{"compound": "FeSi-type PdAl", "system": "tungsten on the palladium site (W_Pd), site fraction 1/16", "method": "AM05", "density of states within about 0.4 eV of the Fermi level [states/eV per atom]": 0.348}